DFT results

At the r2SCAN+rVV10 level, monoclinic Ag2HgSnTeS3 (space group Cm) shows an elastic constant C44 of 16.7 GPa, an elastic constant C55 of 16.5 GPa, an elastic constant C66 of 6.4 GPa, an elastic constant C15 of 0.6 GPa, an elastic constant C25 of 0.9 GPa and an elastic constant C35 of 1.0 GPa. At the r2SCAN+rVV10 level, BaRhBiAs (space group P4/nmm) shows a C_abs/V of a small sphere in water (400–700 nm) of 24 μm²/μm³ and a C_abs/V of a small sphere in water (700–1350 nm) of 4.9 μm²/μm³. At the r2SCAN+U level, monoclinic NpPuO6Br2 (space group C2/m) shows a saturation magnetisation μ_0M_s of 0.009 T and a spin polarization at the Fermi level of 62 %. According to HSE06 hybrid DFT, Fe2H2Br7 (space group P1) has a theoretical minimum vertical gap between the valence and conduction bands of 2.43 eV. At the r2SCAN meta-GGA level, monoclinic MgGa (space group C2/m) shows a reflectivity at 450 nm of 80 %, a reflectivity at 550 nm of 80 %, a reflectivity at 633 nm of 82 % and a reflectivity at 650 nm of 83 %. At the r2SCAN + spin-orbit coupling level, rhombohedral GaSb (space group R-3m) shows a SOC-induced valence-band spin splitting of 0.00 meV, a valence-band spin-splitting constant of 0.00 eV Å, a spin-splitting energy ΔE (CB) of 0.00 meV and a spin-splitting parameter α of the conduction band of 0.00 eV Å. At the r2SCAN+U shifted to the HSE06 gap level, FeTiRuO6 (space group P-31c) shows a refractive index n (λ → ∞) of 2.77, an ε_inf of 7.69, a refractive index n (λ = 589 nm) of 3.17, a long-wavelength Δn of 0.155, a birefringence at a wavelength of 589 nm of 0.141 and a photon energy hν at the 1 per micron onset of direct absorption of 2.46 eV. According to r2SCAN meta-GGA, monoclinic TiAg9 (space group C2/m) has a Ti 3d contribution to N(EF) in states per eV per Ti atom of 1.75 and an Ag 4d contribution to N(EF) in states per eV per Ag atom of 0.044. At the r2SCAN meta-GGA level, tetragonal Y2Ni2Ga7Ge (space group I4mm) shows an absorptive part of the interband relative permittivity at 0.5 eV of 67, an absorptive part of the interband relative permittivity at 0.75 eV of 47, an absorptive part of the interband relative permittivity at 1 eV of 36, an absorptive part of the interband relative permittivity at 1.25 eV of 34, an absorptive part of the interband relative permittivity at 1.5 eV of 31 and an absorptive part of the interband relative permittivity at 2 eV of 30. According to r2SCAN meta-GGA, orthorhombic Ca3Ga4Ge4 (space group Immm) has a Ca 3d contribution to N(EF) in states per eV per Ca atom of 0.19, a Ga 4s contribution to N(EF) in states per eV per Ga atom of 0.13, a Ga 4p contribution to N(EF) in states per eV per Ga atom of 0.21, a Ge 4s contribution to N(EF) in states per eV per Ge atom of 0.062 and a Ge 4p contribution to N(EF) in states per eV per Ge atom of 0.20. According to r2SCAN meta-GGA, hexagonal NbV2 (space group P6_3/mmc) has a ρλ product along the least favorable axis of 19.0 ×10⁻¹⁶ Ω m². According to HSE06 hybrid DFT, trigonal CsLiPtBr6 (space group P312) has a theoretical Eg of 2.84 eV. According to r2SCAN+rVV10, rhombohedral Rb4CdSb2 (space group R-3m) has a cell volume per atom of 48.7 Å³/atom. At the r2SCAN+rVV10 level, rhombohedral Cs2K2HgAs2 (space group R-3m) shows a mh* (ab plane) of 2.0 m_0 and a hole mass parallel to the c-axis of 1.0 m_0. According to r2SCAN meta-GGA, tetragonal NbNiRh2 (space group P4/mmm) has an average atomic basin volume of niobium from Bader analysis of 12.0 Å³, an average atomic basin volume of nickel from Bader analysis of 11.6 Å³ and an average atomic basin volume of rhodium from Bader analysis of 15.7 Å³. According to r2SCAN meta-GGA, orthorhombic Y6Ni2Pt (space group Immm) has a C_abs/V of a small sphere in water (400–700 nm) of 18 μm²/μm³ and a C_abs/V of a small sphere in water (700–1350 nm) of 5.2 μm²/μm³.